First-principles data

- hafnium dioxide in No. 29, Si–Mg defect pair (SiHf–MgHf), charge -3, spin 1/2, about C1 symmetry, nucleus: O with 1 Si at 1.70 Å and 2 Hf at 2.08 to 2.23 Å, 1.7 Å from the atom with the most spin: HSE (remark: the electron may be partly the host's own) ¹⁷O A-tensor eigenvalue of smallest magnitude -36.6 MHz, principal component of A(¹⁷O) with the second-largest magnitude -37.1 MHz, ¹⁷O A-tensor eigenvalue of largest magnitude -57.3 MHz, core contribution to the ¹⁷O Fermi contact term 4.52 MHz
- monoclinic zirconium oxide, substitutional Au on the Zr site (AuZr), charge +2, spin 1/2, about C1 symmetry, nucleus: O with 1 Au at 2.07 Å and 3 Zr at 2.25 to 2.61 Å, 2.56 Å from the atom with the most spin: HSE ¹⁷O A-tensor eigenvalue of smallest magnitude -1.25 MHz, principal component of A(¹⁷O) with the second-largest magnitude -2.39 MHz, ¹⁷O A-tensor eigenvalue of largest magnitude -30.9 MHz, core contribution to the ¹⁷O Fermi contact term 8.42 MHz